{"formula": "hydroxylated (-111) face of monoclinic-phase HfO2 with singly coordinated OH at 2.3 nm⁻² and bridging OH at 2.3 nm⁻²", "case": "band of the Si-O stretch of O bonded to two Hf and Si (mixed with the skeletal bend at Si bonded to three C and O; one mode per cell) at the reacting site after the step O-H* + SiMe3(NMe2) → O-SiMe3* + HNMe2, cell covering 1.3 square nanometres", "xc": "rev-vdW-DF2", "remark": "not checked against measurements; the product may have lower forms", "surface-normal component of the infrared intensity per cell [km/mol]": 180}
{"formula": "Ti adatom on free-standing 1H-WSe2 monolayer with a WSe_3 vacancy cut from the upper face, one W removed with three of its Se neighbours", "xc": "RPBE on r2SCAN+rVV10 geometries", "remark": "not checked against measurements; assumes that the spin changes freely; leaving the opening costs more", "through-layer migration barrier for an atom landing on the upper face, relative to its landing site [eV]": 0.02, "out-of-plane diffusion barrier across the sheet from the bottom side, from the landing site [eV]": 0.00}